First-principles data

| Compound | Space group | System | Functional | Density of electronic states g(E) within roughly 0.4 eV on either side of the Fermi level [states/eV per atom] |
|---|---|---|---|---|
| orthorhombic V$_5$Ru$_6$Si | No. 65 | neutral v$_{\mathrm{V}}$ (next to 8 Ru), cell size N$_{atoms}$ = 36 | optB86b-vdW | 0.988 |
| L11 PtCu | R-3m | Mg substituting for Cu, 1 in 16 | r2SCAN+SOC | 0.456 |